formula & system & theory & length of the bond between Zn and the amine N of the ligand [Å] & length of the shortest Zn–OH₂ bond [Å] & maximum Zn–O(water) bond length [Å] \\
\hline
[Zn(C₃H₁₀N₂)(H₂O)₄]²⁺ in aqueous solution & octahedral, singlet, ligand bound by 2 amine N; ligand, in any protonation state: 1,3-diaminopropane & B3LYP-D4/C-PCM with no outer waters & 2.104 & 2.188 & 2.208 \\